Calculated properties

Calculations on the tetragonal Pt2Si (100) surface (thickness t = 3.9 Å) with LDA (remark: doubtful: it includes the strain energy of another functional's geometry) yield a surface energy per unit area of 1.95 J/m^2.
Calculations on the MnP-type NiSi (001) surface (No. 62) (thickness t = 11.2 Å) with PW91 (remark: doubtful: it includes the strain energy of another functional's geometry) yield a surface energy per unit area of 1.79 J/m^2.